{"compound": "monoclinic MgCdS2", "space_group": "C2/m, #12", "method": "r2SCAN meta-GGA", "shear modulus G [GPa]": 19.9, "Young's modulus (Y) [GPa]": 54.1, "lateral contraction ratio ν": 0.36, "mass density [g/cc]": 3.67, "B [GPa]": 62.7, "elastic anisotropy (universal index)": 1.2}
{"compound": "rhombohedral Sc3MgRh4", "space_group": "R-3m, #166", "method": "r2SCAN meta-GGA", "Im ε_inter at ħω = 3 eV": 8.4, "Im ε_inter at ħω = 5 eV": 13}
{"compound": "Sr3Fe2WO9", "space_group": "C2/m", "method": "r2SCAN+U", "largest sphere-integrated spin magnetic moment [μ_B]": 3.92}
{"compound": "Sr2PdZnGa2", "space_group": "Ibam", "method": "r2SCAN meta-GGA", "electric field gradient (EFG) V_zz at strontium nuclei [×10²¹ V/m²]": -0.78, "electric field gradient asymmetry η at the strontium nucleus": 0.87, "size of the Sr NMR quadrupolar coupling C_Q [MHz]": 5.77, "highest-frequency Sr NQR line [MHz]": 0.900, "electric field gradient (EFG) V_zz at palladium nuclei [×10²¹ V/m²]": 3.25, "electric field gradient asymmetry η at the palladium nucleus": 0.69}
{"compound": "orthorhombic Cs2Co2PdSe4", "space_group": "Fmmm, #69", "method": "r2SCAN+rVV10", "electric field gradient (EFG) V_zz at cesium nuclei [×10²¹ V/m²]": -6.25, "electric field gradient asymmetry η at the cesium nucleus": 0.36, "size of the Cs NMR quadrupolar coupling C_Q [MHz]": 0.519, "highest-frequency Cs NQR line [MHz]": 0.110, "electric field gradient (EFG) V_zz at cobalt nuclei [×10²¹ V/m²]": 10.9, "electric field gradient asymmetry η at the cobalt nucleus": 0.57}
{"compound": "NaAgNpCl6", "space_group": "P-31c", "method": "r2SCAN+U", "distance to the convex hull [meV/atom]": 5, "mass density [g/cc]": 3.99}
{"compound": "Ag2MgInTe4", "space_group": "I-4", "method": "r2SCAN+rVV10", "resistivity–mean free path product along the worst axis [×10⁻¹⁶ Ω m²]": 31.6}
{"compound": "trigonal Cs2NaCrI6", "space_group": "P-3m1, #164", "method": "HSE06 hybrid DFT", "calculated band-gap energy [eV]": 1.95}
{"compound": "Y2Pd2Pb", "space_group": "P4/mbm", "method": "r2SCAN meta-GGA", "Re ε_r at 633 nm wavelength": 1.3, "imaginary permittivity ε″ at 633 nm": 18}
{"compound": "trigonal PbCm2Br2", "space_group": "P-3m1, #164", "method": "r2SCAN+rVV10", "calculated band-gap energy [eV]": 0.28}
{"compound": "rhombohedral Rb2KAu3As2", "space_group": "R-3m, #166", "method": "r2SCAN+rVV10", "electron effective mass in the ab plane [m_0]": 0.25, "electron effective mass along the c axis [m_0]": 2.0}
{"compound": "(C4H4N2)(C6H2O2F4)", "space_group": "P-1", "method": "r2SCAN+rVV10", "electron m* (∥ a) [m_0]": 2.8}
{"compound": "tetragonal MnSbO4", "space_group": "I41md, #109", "method": "r2SCAN meta-GGA", "average spin moment per Mn atom including induced moments [μ_B]": 3.99}
{"compound": "Sm2Tc2O7", "space_group": "Fd-3m", "method": "r2SCAN meta-GGA", "energy offset ΔE to the next same-spin valence band [eV]": 0.00}
{"compound": "monoclinic La2AgIn2", "space_group": "C2/m, #12", "method": "r2SCAN meta-GGA", "CIE 1976 lightness": 78, "CIELAB red-green coordinate a*": -3, "yellowness (b*)": 7, "CIE 1976 a,b chroma": 8}
{"compound": "monoclinic SrZnPoO5", "space_group": "C2/c, #15", "method": "r2SCAN shifted to the HSE06 gap", "calculated absorption onset energy minus bandgap [eV]": 0.28, "absorption threshold for vertical transitions at α = 10 μm⁻¹ [eV]": 2.74, "direct absorption coefficient at 589 nm [per μm]": 0.00, "ideal PCE at 0.5 μm absorber thickness (direct transitions only) [%]": 14.1}
{"compound": "Hf3VZn8", "space_group": "R3m", "method": "r2SCAN meta-GGA", "magnetic moment at the V site [μ_B]": 2.49}
{"compound": "cubic Ba2IrNbO6", "space_group": "Fm-3m, #225", "method": "r2SCAN shifted to the HSE06 gap", "static refractive index n(0)": 2.42, "electronic part of the relative permittivity (ε_el)": 5.86, "n(589 nm)": 2.55, "Abbe number (ν_d)": 13, "absorption threshold for vertical transitions at α = 1 μm⁻¹ [eV]": 3.68, "calculated absorption onset energy minus bandgap [eV]": 0.73}
{"compound": "tetragonal ScRh4B4", "space_group": "P42/nmc, #137", "method": "r2SCAN meta-GGA", "number of electrons in occupied 3d states per Sc atom": 1.6, "scandium 3d band centre (filled states only, Fermi level at zero) [eV]": -2.71, "number of electrons in occupied 4d states per Rh atom": 8.1, "rhodium 4d band centre (filled states only, Fermi level at zero) [eV]": -3.70, "number of electrons in occupied 2p states per B atom": 2.5, "boron 2p band centre (filled states only, Fermi level at zero) [eV]": -4.93}
{"compound": "CsMoO(P2O7)", "space_group": "P21/c", "method": "HSE06 hybrid DFT", "calculated minimum direct energy gap [eV]": 3.24}
{"compound": "orthorhombic HfO2", "space_group": "Pmn21, #31", "method": "r2SCAN meta-GGA", "nearest-neighbour Hf–O distance [Å]": 2.06}
{"compound": "monoclinic CuCd3Cl8", "space_group": "C2/m, #12", "method": "HSE06 hybrid DFT", "largest sphere-integrated Cu moment magnitude [μ_B]": 0.70}
{"compound": "tetragonal LaFeRuP2", "space_group": "I-4m2, #119", "method": "r2SCAN meta-GGA", "remark": "With all its spins parallel, the crystal lies 4.4 meV per spin above this order in r2SCAN, which is far less than in the model. So its spins don't follow the model, and none of these values can be relied on", "θ_CW [K]": -151}
{"compound": "antiperovskite Mn3IrN", "method": "r2SCAN meta-GGA", "unscreened Drude plasma energy [eV]": 3.26, "solar absorptance α_s (opaque) [%]": 42, "luminous transmittance T_lum for a 10 nm thin film [%]": 20, "mean ε2 over 800–2500 nm (interband only, no Drude term)": 38}